Simulation summary

Q: What does r²SCAN give for Sn diffusion within the Σ5 symmetric tilt grain boundary with (310) boundary plane and [001] tilt axis in fcc Rh (remark: this method missed its lab check)?
A: The sum of migration energy along [001] and any defect formation energy is 2.20 eV.

Task: estimate the RPBE result for Mn diffusion along the (11-22)[1-100] symmetric tilt grain boundary in hcp Ru (remark: the same calculation in r2SCAN missed its lab check).
Answer: sum of migration energy along [11̄00] and any defect formation energy 3.84 eV, sum of migration energy along [112̄3̄] and any defect formation energy 3.21 eV, activation energy in the easiest direction minus the bulk value -1.42 eV and lowest grain-boundary diffusion activation energy relative to bulk, including the segregation energy -1.50 eV